YPuS₃ (space group Pnma) by r²SCAN → ΔE_f -2.29 eV atom⁻¹
La2Ir5B4 (space group Fmmm) by r²SCAN → interband ε_2 at 3 eV 14, interband ε_2 at 5 eV 9.6